{"compound": "amorphous In-Ga-Zn-O (In:Ga:Zn = 2:1:3)", "system": "O atom (bonded to 3 In and 1 Zn; 3.22 Å from the defect) at an O vacancy holding one H (charge -1; as H on metal; the missing O was bonded to 2 In, 1 Ga and 1 Zn; nearest metals In at 2.0 Å, In at 2.2 Å, Zn at 2.5 Å, Ga at 3.0 Å and Zn at 3.1 Å)", "method": "r2SCAN", "remark": "not checked against measurements; a learned potential made the glass; metals trap two of the electrons, and in HSE06 such forms are almost never as stable as charge +1; without the cell's charged background, about 0.2 eV higher per unit of positive charge; with the core hole its sign may differ", "O 1s binding energy shift in the initial-state approximation, relative to the O mean in the pristine film [eV]": -0.06, "initial-state O 1s core-level binding energy shift relative to the same atom in the defect-free structure [eV]": 0.08}
{"compound": "amorphous In-Ga-Zn-O (In:Ga:Zn = 2:3:1)", "system": "O atom (bonded to 1 In and 2 Ga; to 1 In and 3 Ga without the defect; 3.17 Å from the defect) at an O vacancy holding one H (charge -1; as H on metal; the missing O was bonded to 1 In, 1 Ga and 1 Zn; nearest metals In at 1.8 Å, Zn at 2.1 Å, Ga at 2.3 Å, In at 3.2 Å and In at 3.3 Å)", "method": "r2SCAN", "remark": "not checked against measurements; a learned potential made the glass; it may ionize in a larger cell; metals trap two of the electrons, and in HSE06 such forms are almost never as stable as charge +1; includes a lasting rearrangement of the glass; without the cell's charged background, about 0.2 eV higher per unit of positive charge; with the core hole its sign may differ", "O 1s binding energy shift in the initial-state approximation, relative to the O mean in the pristine film [eV]": 0.18, "initial-state O 1s core-level binding energy shift relative to the same atom in the defect-free structure [eV]": -0.31}
{"compound": "amorphous indium-gallium oxide (2:1 In:Ga)", "system": "O atom (bonded to 2 In and 2 Ga; 2.63 Å from the defect) at an O vacancy holding one H (charge -1; as H on metal; the missing O was bonded to 2 In and 1 Ga; nearest metals Ga at 1.8 Å, In at 2.0 Å, In at 2.4 Å, In at 3.4 Å and In at 3.5 Å)", "method": "r2SCAN", "remark": "not checked against measurements; a learned potential made the glass; it may ionize in a larger cell; metals trap two of the electrons, and in HSE06 such forms are almost never as stable as charge +1; includes a lasting rearrangement of the glass; without the cell's charged background, about 0.2 eV higher per unit of positive charge; with the core hole its sign may differ", "O 1s binding energy shift in the initial-state approximation, relative to the O mean in the pristine film [eV]": 0.01, "initial-state O 1s core-level binding energy shift relative to the same atom in the defect-free structure [eV]": 0.26}
{"compound": "amorphous In-Ga-Zn oxide (In:Ga:Zn = 3:1:1)", "system": "O atom (bonded to 1 In and 2 Ga; 2.47 Å from the defect) at an O vacancy holding one H (charge -1; as H on metal; the missing O was bonded to 2 In and 1 Ga; nearest metals In at 2.0 Å, Ga at 2.2 Å, In at 2.3 Å, In at 3.4 Å and Ga at 3.6 Å)", "method": "r2SCAN", "remark": "not checked against measurements; a learned potential made the glass; metals trap two of the electrons, and in HSE06 such forms are almost never as stable as charge +1; without the cell's charged background, about 0.2 eV higher per unit of positive charge; with the core hole its sign may differ", "O 1s binding energy shift in the initial-state approximation, relative to the O mean in the pristine film [eV]": -0.34, "initial-state O 1s core-level binding energy shift relative to the same atom in the defect-free structure [eV]": 0.00}
{"compound": "amorphous In-Ga-Zn oxide (In:Ga:Zn = 1:4:1)", "system": "O atom (bonded to 1 In, 1 Ga and 2 Zn; 2.96 Å from the defect) at an O vacancy holding two H (charge 0; as two H on metals; the missing O was bonded to 3 Ga; nearest metals Ga at 2.1 Å, Ga at 2.3 Å, Ga at 2.9 Å, Zn at 3.0 Å and Ga at 3.2 Å)", "method": "r2SCAN", "remark": "not checked against measurements; a learned potential made the glass; includes a lasting rearrangement of the glass; with the core hole its sign may differ", "O 1s binding energy shift in the initial-state approximation, relative to the O mean in the pristine film [eV]": 0.01, "initial-state O 1s core-level binding energy shift relative to the same atom in the defect-free structure [eV]": -0.12}
{"compound": "am-In₂O₃", "system": "O atom (bonded to 4 In; 2.86 Å from the defect) at interstitial H (charge -1; as H on metal; nearest metals In at 1.7 Å, In at 2.2 Å, In at 2.6 Å, In at 2.8 Å and In at 2.9 Å)", "method": "r2SCAN", "remark": "not checked against measurements; a learned potential made the glass; usually not the lowest form at this charge; without the cell's charged background, about 0.2 eV higher per unit of positive charge; with the core hole its sign may differ", "O 1s binding energy shift in the initial-state approximation, relative to the O mean in the pristine film [eV]": -0.15, "initial-state O 1s core-level binding energy shift relative to the same atom in the defect-free structure [eV]": 0.07}
{"compound": "amorphous indium-gallium oxide (3:1 In:Ga)", "system": "O atom (bonded to 4 In; 2.97 Å from the defect) at interstitial H (charge +1; as a hydroxyl; nearest metals Ga at 2.2 Å, In at 2.6 Å, In at 2.6 Å, In at 2.7 Å and In at 2.7 Å)", "method": "r2SCAN", "remark": "not checked against measurements; a learned potential made the glass; without the cell's charged background, about 0.2 eV higher per unit of positive charge; with the core hole its sign may differ", "O 1s binding energy shift in the initial-state approximation, relative to the O mean in the pristine film [eV]": 0.45, "initial-state O 1s core-level binding energy shift relative to the same atom in the defect-free structure [eV]": 0.24}
{"compound": "amorphous In-Ga oxide (In:Ga = 1:1)", "system": "O atom (bonded to 3 Ga; 3.03 Å from the defect) at an O vacancy (charge 0; the missing O was bonded to 3 Ga; nearest metals Ga at 1.5 Å, Ga at 1.6 Å, Ga at 2.4 Å, In at 3.4 Å and Ga at 3.4 Å)", "method": "r2SCAN", "remark": "not checked against measurements; a learned potential made the glass; with the core hole its sign may differ", "O 1s binding energy shift in the initial-state approximation, relative to the O mean in the pristine film [eV]": -0.36, "initial-state O 1s core-level binding energy shift relative to the same atom in the defect-free structure [eV]": -0.11}
{"compound": "amorphous gallium-zinc oxide (1:1 Ga:Zn)", "system": "O atom (bonded to 4 Zn; 2.62 Å from the defect) at an O vacancy holding one H (charge -1; as H on metal; the missing O was bonded to 1 Ga and 3 Zn; nearest metals Zn at 1.7 Å, Ga at 1.7 Å, Zn at 1.8 Å, Zn at 2.1 Å and Zn at 3.7 Å)", "method": "r2SCAN", "remark": "not checked against measurements; a learned potential made the glass; it may ionize in a larger cell; metals trap two of the electrons; without the cell's charged background, about 0.2 eV higher per unit of positive charge; with the core hole its sign may differ", "O 1s binding energy shift in the initial-state approximation, relative to the O mean in the pristine film [eV]": -0.02, "initial-state O 1s core-level binding energy shift relative to the same atom in the defect-free structure [eV]": -0.45}
{"compound": "amorphous In-Ga-Zn-O (In:Ga:Zn = 1:1:4)", "system": "O atom (bonded to 1 In and 2 Zn; to 2 In and 2 Zn without the defect; 1.54 Å from the defect) at interstitial H (charge -1; as a hydroxyl; nearest metals Zn at 2.3 Å, Zn at 2.5 Å, Zn at 2.5 Å, Zn at 2.6 Å and Zn at 2.9 Å)", "method": "r2SCAN", "remark": "not checked against measurements; a learned potential made the glass; metals trap two of the electrons, and in HSE06 such forms are almost never as stable as charge +1; includes a lasting rearrangement of the glass; without the cell's charged background, about 0.2 eV higher per unit of positive charge; with the core hole its sign may differ", "O 1s binding energy shift in the initial-state approximation, relative to the O mean in the pristine film [eV]": -0.54, "initial-state O 1s core-level binding energy shift relative to the same atom in the defect-free structure [eV]": -0.81}
{"compound": "amorphous indium-gallium oxide (1:5 In:Ga)", "system": "O atom (bonded to 2 In and 1 Ga; 3.15 Å from the defect) at an O vacancy (charge 0; the missing O was bonded to 3 Ga; nearest metals Ga at 1.5 Å, Ga at 1.8 Å, Ga at 2.4 Å, Ga at 2.9 Å and In at 3.6 Å)", "method": "r2SCAN", "remark": "not checked against measurements; a learned potential made the glass; with the core hole its sign may differ", "O 1s binding energy shift in the initial-state approximation, relative to the O mean in the pristine film [eV]": -0.81, "initial-state O 1s core-level binding energy shift relative to the same atom in the defect-free structure [eV]": -0.14}
{"compound": "amorphous indium-zinc oxide (1:2 In:Zn)", "system": "O atom (bonded to 1 In and 3 Zn; 3.49 Å from the defect) at interstitial H (charge -1; as H on metal; nearest metals Zn at 1.7 Å, Zn at 1.7 Å, Zn at 2.6 Å, Zn at 2.7 Å and Zn at 2.9 Å)", "method": "r2SCAN", "remark": "not checked against measurements; a learned potential made the glass; usually not the lowest form at this charge; includes a lasting rearrangement of the glass; without the cell's charged background, about 0.2 eV higher per unit of positive charge; with the core hole its sign may differ", "O 1s binding energy shift in the initial-state approximation, relative to the O mean in the pristine film [eV]": -0.36, "initial-state O 1s core-level binding energy shift relative to the same atom in the defect-free structure [eV]": -0.24}
{"compound": "amorphous In-Ga-Zn-O (In:Ga:Zn = 1:1:2)", "system": "O atom (bonded to 1 Ga and 3 Zn; 3.01 Å from the defect) at an O vacancy (charge +2; the missing O was bonded to 1 Ga and 3 Zn; nearest metals Zn at 2.2 Å, Zn at 2.3 Å, Zn at 2.3 Å, Ga at 2.7 Å and Zn at 3.2 Å)", "method": "r2SCAN", "remark": "not checked against measurements; a learned potential made the glass; without the cell's charged background, about 0.2 eV higher per unit of positive charge; with the core hole its sign may differ", "O 1s binding energy shift in the initial-state approximation, relative to the O mean in the pristine film [eV]": 0.93, "initial-state O 1s core-level binding energy shift relative to the same atom in the defect-free structure [eV]": 0.38}
{"compound": "amorphous In-Ga-Zn-O (In:Ga:Zn = 2:1:2)", "system": "O atom (neighbours Ga at 1.87 Å (which has 4 O), In at 2.06 Å (4 O), In at 2.09 Å (5 O)), defect-free, quenched sample 7", "method": "r2SCAN", "remark": "not checked against measurements; a learned potential made the glass", "O 1s binding energy shift in the initial-state approximation, relative to the O mean in the pristine film [eV]": 0.24}
{"compound": "amorphous In-Ga-Zn-O (In:Ga:Zn = 1:3:6)", "system": "O atom (bonded to 4 Zn; 2.50 Å from the defect) at interstitial H (charge -1; as H on metal; nearest metals Zn at 1.6 Å, Zn at 1.7 Å, Zn at 2.8 Å, Zn at 2.8 Å and Ga at 2.9 Å)", "method": "r2SCAN", "remark": "not checked against measurements; a learned potential made the glass; usually not the lowest form at this charge; includes a lasting rearrangement of the glass; without the cell's charged background, about 0.2 eV higher per unit of positive charge; with the core hole its sign may differ", "O 1s binding energy shift in the initial-state approximation, relative to the O mean in the pristine film [eV]": 0.14, "initial-state O 1s core-level binding energy shift relative to the same atom in the defect-free structure [eV]": -0.32}
{"compound": "amorphous indium-gallium oxide (1:2 In:Ga)", "system": "O atom (bonded to 3 Ga; 2.70 Å from the defect) at an O vacancy holding one H (charge +1; as H on metal; the missing O was bonded to 1 In and 3 Ga; nearest metals Ga at 1.9 Å, Ga at 1.9 Å, Ga at 2.4 Å, In at 2.7 Å and Ga at 3.2 Å)", "method": "r2SCAN", "remark": "not checked against measurements; a learned potential made the glass; without the cell's charged background, about 0.2 eV higher per unit of positive charge; with the core hole its sign may differ", "O 1s binding energy shift in the initial-state approximation, relative to the O mean in the pristine film [eV]": 0.52, "initial-state O 1s core-level binding energy shift relative to the same atom in the defect-free structure [eV]": 0.12}
{"compound": "amorphous In-Ga-Zn oxide (In:Ga:Zn = 3:2:1)", "system": "O atom (bonded to 1 In and 2 Ga; 2.44 Å from the defect) at an O vacancy (charge +2; the missing O was bonded to 1 In, 2 Ga and 1 Zn; nearest metals In at 2.3 Å, Zn at 2.4 Å, Ga at 2.6 Å, Ga at 2.7 Å and Ga at 3.1 Å)", "method": "r2SCAN", "remark": "not checked against measurements; a learned potential made the glass; without the cell's charged background, about 0.2 eV higher per unit of positive charge; with the core hole its sign may differ", "O 1s binding energy shift in the initial-state approximation, relative to the O mean in the pristine film [eV]": -0.03, "initial-state O 1s core-level binding energy shift relative to the same atom in the defect-free structure [eV]": -0.28}
{"compound": "amorphous In-Ga-Zn-O (In:Ga:Zn = 4:1:1)", "system": "O atom (bonded to 4 In; 2.65 Å from the defect) at an O vacancy with one H 3.5 Å away (charge -1; as H on metal; the missing O was bonded to 2 In and 1 Ga; the metals nearest to the vacant site are In at 1.7 Å, In at 1.8 Å, In at 2.1 Å, In at 3.0 Å and In at 3.6 Å)", "method": "r2SCAN", "remark": "not checked against measurements; a learned potential made the glass; it may ionize in a larger cell; metals trap two of the electrons, and in HSE06 such forms are almost never as stable as charge +1; without the cell's charged background, about 0.2 eV higher per unit of positive charge; with the core hole its sign may differ", "O 1s binding energy shift in the initial-state approximation, relative to the O mean in the pristine film [eV]": 0.26, "initial-state O 1s core-level binding energy shift relative to the same atom in the defect-free structure [eV]": 0.07}
{"compound": "amorphous In-Ga-Zn-O (In:Ga:Zn = 1:2:1)", "system": "O atom (bonded to 1 In and 2 Ga; 2.81 Å from the defect) at an O vacancy (charge 0; the missing O was bonded to 2 Ga and 1 Zn; nearest metals Zn at 1.6 Å, Ga at 1.7 Å, Ga at 2.3 Å, Ga at 2.8 Å and Zn at 3.7 Å)", "method": "r2SCAN", "remark": "not checked against measurements; a learned potential made the glass; with the core hole its sign may differ", "O 1s binding energy shift in the initial-state approximation, relative to the O mean in the pristine film [eV]": -0.07, "initial-state O 1s core-level binding energy shift relative to the same atom in the defect-free structure [eV]": -0.20}
{"compound": "amorphous Ga2O3", "system": "O atom (bonded to 3 Ga; 4.00 Å from the defect) at an O vacancy (charge +2; the missing O was bonded to 3 Ga; nearest metals Ga at 1.7 Å, Ga at 2.1 Å, Ga at 2.8 Å, Ga at 3.1 Å and Ga at 3.6 Å)", "method": "r2SCAN", "remark": "not checked against measurements; a learned potential made the glass; includes a lasting rearrangement of the glass; without the cell's charged background, about 0.2 eV higher per unit of positive charge; with the core hole its sign may differ", "O 1s binding energy shift in the initial-state approximation, relative to the O mean in the pristine film [eV]": 0.09, "initial-state O 1s core-level binding energy shift relative to the same atom in the defect-free structure [eV]": -0.04}
{"compound": "amorphous Ga-Zn oxide (Ga:Zn = 5:1)", "system": "O atom (bonded to 3 Ga; 2.52 Å from the defect) at an O vacancy with two H 2.7 and 4.2 Å away (charge +2; as one H on metal and a hydroxyl; the missing O was bonded to 3 Ga; the metals nearest to the vacant site are Ga at 2.0 Å, Ga at 2.1 Å, Ga at 2.4 Å, Ga at 2.8 Å and Ga at 3.4 Å)", "method": "r2SCAN", "remark": "not checked against measurements; a learned potential made the glass; without the cell's charged background, about 0.2 eV higher per unit of positive charge; with the core hole its sign may differ", "O 1s binding energy shift in the initial-state approximation, relative to the O mean in the pristine film [eV]": -0.17, "initial-state O 1s core-level binding energy shift relative to the same atom in the defect-free structure [eV]": 0.34}
{"compound": "amorphous Ga-Zn oxide (Ga:Zn = 1:2)", "system": "O atom (bonded to 4 Zn; 3.81 Å from the defect) at an O vacancy holding two H (charge +2; as one H on metal and a hydroxyl; the missing O was bonded to 4 Zn; nearest metals Zn at 1.8 Å, Zn at 1.9 Å, Zn at 2.1 Å, Zn at 2.4 Å and Zn at 3.4 Å)", "method": "r2SCAN", "remark": "not checked against measurements; a learned potential made the glass; without the cell's charged background, about 0.2 eV higher per unit of positive charge; with the core hole its sign may differ", "O 1s binding energy shift in the initial-state approximation, relative to the O mean in the pristine film [eV]": 0.16, "initial-state O 1s core-level binding energy shift relative to the same atom in the defect-free structure [eV]": 0.13}
{"compound": "amorphous gallium-zinc oxide (2:1 Ga:Zn)", "system": "O atom (bonded to 2 Ga and 1 Zn; 3.86 Å from the defect) at an O vacancy holding two H (charge +2; as one H on metal and a hydroxyl; the missing O was bonded to 2 Ga and 1 Zn; nearest metals Ga at 1.7 Å, Zn at 2.0 Å, Ga at 2.5 Å, Zn at 2.9 Å and Ga at 3.1 Å)", "method": "r2SCAN", "remark": "not checked against measurements; a learned potential made the glass; includes a lasting rearrangement of the glass; without the cell's charged background, about 0.2 eV higher per unit of positive charge; with the core hole its sign may differ", "O 1s binding energy shift in the initial-state approximation, relative to the O mean in the pristine film [eV]": -0.12, "initial-state O 1s core-level binding energy shift relative to the same atom in the defect-free structure [eV]": 0.15}
{"compound": "amorphous In-Ga-Zn-O (In:Ga:Zn = 1:3:2)", "system": "O atom (bonded to 1 Ga and 3 Zn; 2.69 Å from the defect) at interstitial H (charge -1; as a hydroxyl; nearest metals Ga at 2.5 Å, Zn at 2.5 Å, Zn at 2.6 Å, Ga at 2.7 Å and In at 2.9 Å)", "method": "r2SCAN", "remark": "not checked against measurements; a learned potential made the glass; metals trap two of the electrons, and in HSE06 such forms are almost never as stable as charge +1; includes a lasting rearrangement of the glass; without the cell's charged background, about 0.2 eV higher per unit of positive charge; with the core hole its sign may differ", "O 1s binding energy shift in the initial-state approximation, relative to the O mean in the pristine film [eV]": -0.67, "initial-state O 1s core-level binding energy shift relative to the same atom in the defect-free structure [eV]": -0.31}
{"compound": "amorphous gallium-zinc oxide (1:5 Ga:Zn)", "system": "O atom (bonded to 1 Ga and 2 Zn; 3.79 Å from the defect) at an O vacancy with one H 2.8 Å away (charge -1; as H on metal; the missing O was bonded to 1 Ga and 2 Zn; the metals nearest to the vacant site are Zn at 1.5 Å, Ga at 1.6 Å, Zn at 1.9 Å, Zn at 3.2 Å and Zn at 3.5 Å)", "method": "r2SCAN", "remark": "not checked against measurements; a learned potential made the glass; metals trap two of the electrons, and in HSE06 such forms are almost never as stable as charge +1; without the cell's charged background, about 0.2 eV higher per unit of positive charge; with the core hole its sign may differ", "O 1s binding energy shift in the initial-state approximation, relative to the O mean in the pristine film [eV]": -0.08, "initial-state O 1s core-level binding energy shift relative to the same atom in the defect-free structure [eV]": -0.06}
{"compound": "amorphous indium-zinc oxide (1:5 In:Zn)", "system": "O atom (bonded to 4 Zn; 3.84 Å from the defect) at interstitial H (charge -1; as a hydroxyl; nearest metals Zn at 2.4 Å, Zn at 2.4 Å, Zn at 2.4 Å, Zn at 2.6 Å and Zn at 2.7 Å)", "method": "r2SCAN", "remark": "not checked against measurements; a learned potential made the glass; metals trap two of the electrons, and in HSE06 such forms are almost never as stable as charge +1; includes a lasting rearrangement of the glass; without the cell's charged background, about 0.2 eV higher per unit of positive charge; with the core hole its sign may differ", "O 1s binding energy shift in the initial-state approximation, relative to the O mean in the pristine film [eV]": 0.19, "initial-state O 1s core-level binding energy shift relative to the same atom in the defect-free structure [eV]": -0.48}
{"compound": "amorphous indium-zinc oxide (2:1 In:Zn)", "system": "O atom (bonded to 2 In and 1 Zn; 1.77 Å from the defect) at interstitial H (charge -1; as a hydroxyl; nearest metals In at 2.6 Å, In at 2.8 Å, In at 2.8 Å, In at 2.8 Å and In at 3.2 Å)", "method": "r2SCAN", "remark": "not checked against measurements; a learned potential made the glass; it may ionize in a larger cell; metals trap two of the electrons, and in HSE06 such forms are almost never as stable as charge +1; includes a lasting rearrangement of the glass; without the cell's charged background, about 0.2 eV higher per unit of positive charge; with the core hole its sign may differ", "O 1s binding energy shift in the initial-state approximation, relative to the O mean in the pristine film [eV]": 0.19, "initial-state O 1s core-level binding energy shift relative to the same atom in the defect-free structure [eV]": 0.07}
{"compound": "amorphous In-Ga-Zn oxide (In:Ga:Zn = 2:1:1)", "system": "O atom (bonded to 2 Ga and 1 Zn; 2.98 Å from the defect) at two interstitial H from a split H2 (charge 0; as one H on metal and a hydroxyl; the metals nearest to either H are In at 1.7 Å, Zn at 2.5 Å, Ga at 2.6 Å, In at 2.6 Å and Ga at 3.0 Å)", "method": "r2SCAN", "remark": "not checked against measurements; a learned potential made the glass; the structure isn't a minimum in HSE06; with the core hole its sign may differ", "O 1s binding energy shift in the initial-state approximation, relative to the O mean in the pristine film [eV]": 0.32, "initial-state O 1s core-level binding energy shift relative to the same atom in the defect-free structure [eV]": -0.05}
{"compound": "amorphous In-Ga-Zn oxide (In:Ga:Zn = 3:1:2)", "system": "O atom (bonded to 1 In, 1 Ga and 2 Zn; 2.91 Å from the defect) at interstitial H (charge -1; as a hydroxyl; nearest metals Ga at 2.4 Å, Ga at 2.5 Å, In at 2.6 Å, In at 2.7 Å and Zn at 3.2 Å)", "method": "r2SCAN", "remark": "not checked against measurements; a learned potential made the glass; it may ionize in a larger cell; metals trap two of the electrons, and in HSE06 such forms are almost never as stable as charge +1; without the cell's charged background, about 0.2 eV higher per unit of positive charge; with the core hole its sign may differ", "O 1s binding energy shift in the initial-state approximation, relative to the O mean in the pristine film [eV]": 0.41, "initial-state O 1s core-level binding energy shift relative to the same atom in the defect-free structure [eV]": -0.25}
{"compound": "amorphous In-Ga-Zn oxide (In:Ga:Zn = 5:1:6)", "system": "O atom (bonded to 1 Ga and 2 Zn; 3.09 Å from the defect) at an O vacancy holding one H (charge -1; as H on metal; the missing O was bonded to 3 In and 1 Ga; nearest metals In at 2.2 Å, In at 2.6 Å, Ga at 2.7 Å, In at 2.8 Å and In at 3.3 Å)", "method": "r2SCAN", "remark": "not checked against measurements; a learned potential made the glass; it may ionize in a larger cell; metals trap two of the electrons, and in HSE06 such forms are almost never as stable as charge +1; without the cell's charged background, about 0.2 eV higher per unit of positive charge; with the core hole its sign may differ", "O 1s binding energy shift in the initial-state approximation, relative to the O mean in the pristine film [eV]": -0.30, "initial-state O 1s core-level binding energy shift relative to the same atom in the defect-free structure [eV]": -0.31}